First-principles data

According to MVS, Be1 Cu1 Ga1 Se3 in Cm (remark: doubtful) has an average electron effective mass of 0.33 mₑ.